Computed values

Calculations on one impact of a neutral 25 eV Kr atom on Mo(110) without adsorbates (θi = 0° from the normal, aim point 0.1 Å off the topmost Mo, impact parameter b = 0.10 Å (top Mo) and 1.47 Å (Mo, 2.1 Å deep), T_slab = 0 K, at peak projectile force F_max) with r2SCAN molecular dynamics (remark: one trajectory, not a mean) yield a force on the projectile of 52.4 eV/Å, a distance from the projectile to the nearest Mo atom of 1.69 Å, a depth of the projectile (below the host's highest atom, negative above it) of -1.52 Å and a kinetic energy of the projectile of 3.68 eV. With r2SCAN+rVV10, we obtain for a surface Ti atom (bonded to 5 O, and to O of the adsorbate; 1.2 Å below the adsorbate-free surface's top heavy atom; one of 2 alike) beside reacted acetylacetone (enol) (split into C5H7O2 (on Ti) and H (on O)) on bare TiO2 rutile (110) surface (at a coverage of 0.87/nm²) (remark: other products may be lower) a shortest bond length Ti-O of 1.93 Å, a longest bond length Ti-O of 1.98 Å and a bond length Ti-O (to the adsorbate) of 1.98 Å. With transition-state theory on r2SCAN+rVV10, we obtain for the reaction Si2H6(g) → SiH3* + SiH3* (dissociative adsorption; SiH3 goes to the In atom and SiH3 to the As atom) at a threefold atom at the trench's edge and the dimer atom that it bears (bare In and bare As) on clean (001) surface of InAs in the β2(2×4) structure (2.96 nm² slab cell) (remark: this method missed its lab check on barriers) a log10 of the rate of crossing the barrier in s⁻¹ (from the gas at 1 Torr, per free site, 400 °C) of -5.7, a log10 of the rate of crossing the barrier in s⁻¹ (from the gas at 1 Torr, per free site, 550 °C) of -4.4, a log10 of the rate of crossing the barrier in s⁻¹ (from the gas at 1 Torr, per free site, 700 °C) of -3.4, a log10 of the rate constant of crossing the barrier in s⁻¹ (from the adsorbed state, 400 °C) of 1.0, a log10 of the rate constant of crossing the barrier in s⁻¹ (from the adsorbed state, 550 °C) of 3.0 and a log10 of the rate constant of crossing the barrier in s⁻¹ (from the adsorbed state, 700 °C) of 4.4. With HSE06, we obtain for Ga on As's site near the interface of Al2O3 on cation-terminated In0.5Ga0.5As(001) (8.0 Å into the In0.5Ga0.5As from interface 1, the upper cation-terminated (001) face of In0.5Ga0.5As against Al2O3, at a site bonded to 2 Ga + 2 In) (remark: one site in one model) a net spin moment (charge state -1) of 1 μB, a length of the Ga atom's shortest bond, to Ga (charge state -1) of 2.399 Å, an intrinsic atomic orbital (IAO) charge of the Ga atom (charge state -1) of -0.33 e and a largest Hirshfeld spin of one atom, on Ga (charge state -1) of 0.23 μB. Calculations on a N–La defect pair (N_O–La_Hf) in ordered Hf0.5Zr0.5O2 in Pc (ferroelectric orthorhombic phase with alternating (001) planes of Hf and Zr, q = 0, at the O site neighboring 2 Hf at 2.12–2.24 Å and 2 Zr at 2.15–2.26 Å) with r2SCAN (remark: such values missed their lab check, which had only other elements; the frozen core may make Hf's shifts 10 to 20% too large) yield an initial-state Hf 4f binding-energy shift from the perfect crystal (one atom 2.6 Å from the defect's centre) of -0.24 eV. Calculations on NO-adsorbed slab of hydroxylated β-Ga2O3(010) with 5.8 terminal OH and 5.8 bridging OH per nm² (molecular adsorption, coverage 0.73 nm⁻²) with HSE06-D3//r2SCAN+rVV10 (remark: not checked against measurements) yield an adsorption energy (negative if bound) of -0.22 eV. Calculations on an O atom (bonded to 3 In and 1 Ga; 3.54 Å from the defect) at interstitial H (charge -1; as H on metal; nearest metals In at 1.9 Å, In at 1.9 Å, Ga at 2.6 Å, In at 3.2 Å and Ga at 3.3 Å) in amorphous In-Ga oxide (In:Ga = 2:1) with r2SCAN (remark: not checked against measurements; a learned potential made the glass; usually not the lowest form at this charge; includes a lasting rearrangement of the glass; without the cell's charged background, about 0.2 eV higher per unit of positive charge; with the core hole its sign may differ) yield an initial-state O 1s binding-energy shift (relative to its element's mean in the defect-free film) of 0.23 eV and an initial-state O 1s binding-energy shift (relative to the same atom without the defect) of -0.14 eV. Calculations on interstitial H near the interface of SiO2 on Si(001) subjected to 1.5% biaxial tensile strain (1.2 Å into the amorphous SiO2 from interface 1, bonded to 1 Si at charge +1, bonded to 1 H at charge -1, Fermi level at the VBM of Si, against H2 molecules) with HISS (remark: one site in one model; its rebonding leaves an atom further out short of a bond; the H stays a proton, with its electrons on the stack's own atoms; not checked against measurements) yield a formation energy (charge 0) of 1.21 eV.